Calculated properties

## reaction SiCl* + H* → HCl* + Si* on Si-terminated tetragonal MoSi2(112) precovered with 14.5 O per nm², 1.24 nm² cell
RPBE//rev-vdW-DF2 results
remark: not checked against measurements; the surface itself rearranges; the layer rearranges into a higher form than its reference, and a lower one may exist; the layer has a lower arrangement that the search missed; may include a further rebuilding of the surface
Δ$_r$E for separately adsorbed species: 1.40 eV

## dissociation of adsorbed COOH into adsorbed COH and O on Rh(100)
rev-vdW-DF2 results
remark: not checked against measurements
Δ$_r$E for separately adsorbed species: 0.07 eV

## the reaction Hf(NH3)F2* → Hf(NH2)(HF)F* on Hf/N-terminated HfN(100)
RPBE//rev-vdW-DF2 results
remark: this method puts whole depositions too far uphill
Δ$_r$E for separately adsorbed species: 1.51 eV

## the reaction cyclo[CH(SiCl2)CHCHCHCH]* → cyclo[CH(SiCl)CHCHCHCH]* + Cl* on Si/Ti-terminated Ti5Si3(0001)
rev-vdW-DF2 results
remark: not checked against measurements; the program warned about an electronic state
Δ$_r$E for separately adsorbed species: -1.09 eV

## clean bixbyite In$_2$O$_3$(111) surface, etch step *InBr + HBr(g) → *InBr-Br + H (on 1 O), where Br is shared with In (HBr splitting its H-Br bond; once the site has reacted with 1 HBr), 1.78 nm² cell
r²SCAN+rVV10 results
remark: not checked against measurements; other bonds change too; the product isn't quite the equation's
product energy relative to the separated reactants: -2.33 eV

## surface reaction Al(CH$_3$)$_2$ClI* → Al(CH$_3$)ClI* + CH$_3$* on η2 CuAl(001) (Al/Cu termination, b < c < a setting)
r²SCAN+rVV10//rev-vdW-DF2 results
remark: this method puts whole depositions too far uphill
Δ$_r$E for separately adsorbed species: -0.58 eV

## bare NiO(100) surface, etch step SOCl2(g) → Cl (on 1 Ni) + SOCl (on 2 Ni and 1 O), with the surface's Ni-O parted (SOCl2 breaking its S-Cl bond), 1.38 nm² cell
HSE06-D3(BJ)//r²SCAN+rVV10 results
remark: not checked against measurements; no Hubbard U
reaction energy relative to the separated reactants: -1.47 eV

## surface reaction HCOOH(ads) → COOH(ads) + H(ads) on Mo(110) precovered with 2.3 ethylcyclopentadienyl groups per nm², 1.75 nm² cell
optB88-vdW//rev-vdW-DF2 results
remark: not checked against measurements
Δ$_r$E for separately adsorbed species: -0.25 eV

## SiN:H (Si-rich, amorphous, H content 13 at.%, model Si$_{52}$N$_{56}$H$_{16}$), reaction Si-Si + NH3 → Si-NH2 + H-Si of one molecule with one Si-Si bond, at one 2.36 Å bond picked as typical, with the attacked Si bonded to 1 H, 2 N and 1 Si, and the leaving Si to 3 N and 1 Si at angles of 104°, 107° and 116° to the bond
r²SCAN on r²SCAN+rVV10 geometries results
remark: the same calculation in r2SCAN+rVV10 missed its lab check on reaction energies; the glass is a bond-switching model
energy of the product minus that of the free molecule plus the empty glass: 0.77 eV

## H atom transfer from adsorbed CH$_3$CCH$_3$ to the Al-terminated NiAl(100) surface, leaving CH$_3$CCH$_2$*
RPBE//rev-vdW-DF2 results
remark: not checked against measurements
Δ$_r$E for separately adsorbed species: -0.19 eV

## (101) face of α-cristobalite (SiO$_2$) bearing 4.9 single silanols (≡Si–OH) per square nanometre, reaction O-AlMe(OiPr)* + H2O → O-AlMe(OH)* + iPrOH (co-reactant's ligand exchange; following O-H* + AlMe2(OiPr) → O-AlMe(OiPr)* + CH4; the grafted Al is bonded to one O and one OH of the surface), 1.63 nm² cell
rev-vdW-DF2//r²SCAN+rVV10 results
remark: not checked against measurements
ΔE$_{rxn}$ (separated reactants → separated products): 0.55 eV
E(separated products) − E(separated reactants) at the best site found: 0.16 eV
reaction energy from isolated reactants to adsorbed products (before desorption): -0.72 eV
E$_{des}$ of the gas-phase product: 1.27 eV

## bare rutile GeO2(110), etch step HF(g) → F (on 1 Ge) + H (on 1 O) (HF splitting its H-F bond, starting over Ge and O), 1.07 nm² cell
RPBE//r²SCAN+rVV10 results
remark: not checked against measurements; sensitive to the slab's thickness
product energy relative to the separated reactants: -1.10 eV

## dissociation of adsorbed CCHCHO into adsorbed CHCHC and O on Pt(111)
RPBE//rev-vdW-DF2 results
remark: not checked against measurements
Δ$_r$E for separately adsorbed species: 1.10 eV

## CH$_3$NC(CH$_3$)NCH* + O* -> CH$_3$NC(CH$_3$)NC* + OH* on Co (0001)
r²SCAN+rVV10//rev-vdW-DF2 results
remark: not checked against measurements
Δ$_r$E for separately adsorbed species: 0.04 eV

## the reaction SiCH3* → CH3* + Si* on Ni/Si-terminated NiSi(010) (axes b < a < c)
optB88-vdW//rev-vdW-DF2 results
remark: not checked against measurements
Δ$_r$E for separately adsorbed species: 0.06 eV

## reaction Ru(Me-amd)(CO)2* → Ru(Me-amd)(CO)* + CO* on Al/Ru-terminated RuAl(110), Me-amd: N,N'-dimethylacetamidinate
RPBE//rev-vdW-DF2 results
remark: this method puts whole depositions too far uphill
Δ$_r$E for separately adsorbed species: -0.18 eV

## reaction Hdmap* → dmap* + H* on Al/Cu-terminated θ-CuAl2(101), Hdmap: 1-dimethylamino-2-propanol, dmap: 1-dimethylamino-2-propoxide
optB88-vdW//rev-vdW-DF2 results
remark: not checked against measurements
Δ$_r$E for separately adsorbed species: -1.04 eV

## H atom transfer from adsorbed CH$_3$CH(CH$_3$)CH$_3$ to the Al-terminated Ni$_2$Al$_3$(10-11) surface, leaving CH$_3$CH(CH$_2$)CH$_3$*
optB88-vdW//rev-vdW-DF2 results
remark: not checked against measurements
Δ$_r$E for separately adsorbed species: -0.42 eV

## SiI$_3$OCH$_3$* → SiI$_2$OCH$_3$* + I* on O-precovered, Si-terminated NbSi$_2$(10-12) (11.7 O/nm²), 1.53 nm² cell
r²SCAN+rVV10//rev-vdW-DF2 results
remark: not checked against measurements; the surface itself rearranges; the layer rearranges into a lower form than its reference; the layer rearranges into a higher form than its reference, and a lower one may exist; the layer has a lower arrangement that the search missed; may include a further rebuilding of the surface
Δ$_r$E for separately adsorbed species: -1.50 eV

## the reaction SiH3Cl* → SiH3* + Cl* on Si-terminated C54-TiSi2(111) precovered with 3.7 N(CH3)2 per nm², 1.36 nm² cell
rev-vdW-DF2 results
remark: not checked against measurements; an adsorbed state may be short-lived; it may split as it lands
Δ$_r$E for separately adsorbed species: -0.20 eV

## the reaction Co(tmeda)Cl2* + SiI3* → Co(tmeda)Cl* + SiClI3* on Si-terminated CoSi2(111), tmeda: tetramethylethylenediamine
optB88-vdW//rev-vdW-DF2 results
remark: this method puts whole depositions too far uphill
Δ$_r$E for separately adsorbed species: 0.43 eV

## bond-breaking step CH$_3$CH$_2$OH* → CH$_3$CH$_2$O* + hydrogen adatom on ruthenium (0001) with a preadsorbed C$_2$H$_5$ density of 4.9 nm⁻², 1.02 nm² cell
r²SCAN+rVV10//rev-vdW-DF2 results
remark: not checked against measurements; the layer has a lower arrangement that the search missed; the search may have missed a lower arrangement of the layer
Δ$_r$E for separately adsorbed species: -0.54 eV

## clean (-111) face of ZrO$_2$ in the monoclinic phase, etch step F2(g) → F (on 1 O and 1 Zr) + F (on 1 Zr), with the surface's Zr-O parted (F2 breaking its F-F bond), 1.33 nm² cell
RPBE//r²SCAN+rVV10 results
remark: not checked against measurements
product energy relative to the separated reactants: -1.76 eV

## amorphous Si$_3$N$_4$ with NH$_2$ and NH surface densities of 4.3 and 4.3 nm⁻², etch step (*N)SiF3 + HF(g) + H2O(g) → *NH + H2O(g) + SiF4(g) (HF breaking the last Si-N back bond, with H2O as the proton's relay; once the site has reacted with 2 HF), at the Si that starts bonded to F at 1.57, F at 1.58, F at 1.59 and N at 1.68 Å, whose 1.68 Å bond breaks, 1.16 nm² cell
RPBE//r²SCAN+rVV10 results
remark: not checked against measurements; its edge-sharing tetrahedra may be unusually reactive; one patch of a glass that a learned potential made; one site of one small amorphous model; the reference surface relaxed to a lower form; the surface is metastable, as it has a lower form
ΔE (separated reactants → separated products): -1.40 eV

## bond-breaking step H$_2$O* → OH* + hydrogen adatom on iridium (211) with a preadsorbed CH$_2$CHCH$_2$ density of 1.8 nm⁻², 1.09 nm² cell
RPBE//rev-vdW-DF2 results
remark: not checked against measurements
Δ$_r$E for separately adsorbed species: -0.69 eV

## otherwise clean Si0.5Ge0.5(001)-2×1, reaction Cl* + H* → HCl(g) (recombinative desorption) at the two atoms of one dimer (Si-Cl and Si-H), 2.46 nm² cell
RPBE//r²SCAN+rVV10 results
remark: not checked against measurements; one random arrangement of the alloy
reaction energy ΔE$_r$ to the isolated products: 2.24 eV

## reaction SiH2I2* → SiH2I* + I* on Si-terminated MnP-type RhSi(011) (axes b < a < c) precovered with 4.4 CH2CHCH2 per nm², 1.58 nm² cell
optB88-vdW//rev-vdW-DF2 results
remark: not checked against measurements; the layer rearranges into a higher form than its reference, and a lower one may exist
Δ$_r$E for separately adsorbed species: -0.08 eV

## α-AlF$_3$(01-12) with a single AlF$_3$ ad-unit, ligand transfer F* + Al(NMe2)3 → NMe2* + AlF(NMe2)2, which hands NMe2 to the added Al atom (originally bonded to 5 F), 1.92 nm² cell
HSE06-D3(BJ)//r²SCAN+rVV10 results
remark: not checked against measurements; the product has a lower form
ΔE$_{rxn}$ (separated reactants → separated products): -0.06 eV

## fluorine-passivated wurtzite ZnO(10-10) with 11.9 fluorine atoms per nm², ligand transfer F* + SiHCl3 → Cl* + SiHFCl2, which hands Cl to a top Zn atom (originally bonded to 4 F and 1 O), 1.34 nm² cell
HSE06-D3(BJ)//r²SCAN+rVV10 results
remark: not checked against measurements; the by-product is still bonded; the surface is metastable, as it has a lower form
reaction energy from the separated reactants to the adsorbed products, before desorption: -0.12 eV

## chlorinated m-HfO$_2$(-111) with 9.2 Cl/nm², ligand transfer Cl* + HI → I* + HCl, which hands I to a top Hf atom (originally bonded to 4 O and 3 Cl), 1.31 nm² cell
rev-vdW-DF2//r²SCAN+rVV10 results
remark: not checked against measurements; a far lower form of the product probably exists; includes the strain of a crowded layer; the product has a lower form
ΔE$_{rxn}$ (separated reactants → separated products): 1.51 eV
desorption energy of the volatile product: 0.58 eV

## bare monoclinic WO3(001), ligand transfer O* + Hacac → O-H* + acac*, which hands acac to a top W atom (originally bonded to 5 O), 1.08 nm² cell
r²SCAN+rVV10 results
remark: not checked against measurements; its electronic state is in doubt; other bonds change too
reaction energy relative to the separated reactants: 2.41 eV

## dissociation of adsorbed C$_2$H$_5$ into C$_2$H$_4$* and H* on Al-terminated ZrAl$_3$(110) (D0₂₃ structure)
r²SCAN+rVV10//rev-vdW-DF2 results
remark: not checked against measurements
Δ$_r$E for separately adsorbed species: 0.12 eV